First-principles data

Within PBE0-D3(BJ)//ωB97X-D3(BJ), dissociative electron capture by gaseous SiF(OH)2 to form the SiF(OH)⁻ anion and neutral OH (remark: not checked against measurements) is found to have a minimum energy thermochemically required for the reaction at 0 K of 3.35 eV.
the gas-phase dissociative ionization e⁻ + AlCl(OiPr) → AlCl + OiPr⁺ (rearranged) + 2 e⁻ was studied in CCSD(T)//ωB97X-D3(BJ) (remark: not checked against measurements), where its minimum energy thermochemically required for the reaction at 0 K equals 8.58 eV.
Within ωB97M-V//ωB97X-D3(BJ), the gas-phase dissociative ionization e⁻ + MoO2(Me-amd) → MoO2⁺ + Me-amd + 2 e⁻ (Me-amd: N,N'-dimethylacetamidinato) (remark: not checked against measurements) is found to have a minimum energy thermochemically required for the reaction at 0 K of 13.72 eV.
the electron-attachment-induced fragmentation of vapor-phase Si3H8 into SiH(SiH3)2⁻ and neutral H was studied in CCSD(T)//ωB97X-D3(BJ) (remark: not checked against measurements), where its minimum energy thermochemically required for the reaction at 0 K equals 1.50 eV.